{"compound": "Lu4Ba3O9", "space_group": "#146", "method": "Boltzmann equation in the hybrid HSE06", "share of the lattice thermal conductivity that is tunnelling between modes at 300 K by the Boltzmann equation in HSE06 [%]": 34.65, "ratio of the best direction's lattice thermal conductivity to the worst's at 300 K by the Boltzmann equation in HSE06": 1.16, "lattice thermal conductivity in its worst direction at 300 K by the Boltzmann equation in HSE06 [W/(m K)]": 1.41, "mean width of the phonons, as a share of their frequency, at 300 K by the Boltzmann equation in HSE06 [%]": 6.86, "mean lattice thermal conductivity in HSE06 at 300 K [W/(m K)]": 1.49}
{"compound": "Cu2PbTe2S", "space_group": "#44", "method": "r2SCAN, intrinsic part, bands filled at 300 K", "spin Hall conductivity in r2SCAN with the spin along its own flow [ħ/e S/cm]": 92, "spin Hall conductivity in r2SCAN [ħ/e S/cm]": 215}
{"compound": "Sr3Zn2As4", "space_group": "C2/m", "method": "DFT (r2SCAN)", "net magnetic moment [μB per atom]": 0.00}
{"compound": "stannite ZnCu2SiTe4", "space_group": "#121", "method": "DD-RSH-CAM with spin-orbit coupling", "calculated excess of the least direct gap over the band gap by DD-RSH-CAM [eV]": 0.13}
{"compound": "SnBeAg2Se4", "space_group": "#82", "method": "an optimally tuned hybrid (PBE-based, with a spin-orbit correction)", "calculated excess of the least direct gap over the band gap, by the optimally tuned hybrid [eV]": 0.00}
{"compound": "AlTl3Cl6", "space_group": "#36", "system": "(100) slab", "method": "r2SCAN+rVV10", "remark": "perhaps lowered by a distortion", "surface energy [J/m²]": 0.14}
{"compound": "RhAgS2", "space_group": "#166", "system": "(01-12) slab", "method": "r2SCAN+rVV10", "surface energy [J/m²]": 0.79}
{"compound": "MgCaRaAs2", "space_group": "#36", "method": "r2SCAN+rVV10", "density [g/cm³]": 5.06, "energy above competing phases [meV/atom]": -39, "cohesive energy [eV/atom]": 3.62}